First-principles data

rVV10 gives a neutral I interstitial in Ca2PbI6 (P-31m) (27-atom cell, from the pure elements) (remark: doubtful) an E_f of 1.31 eV.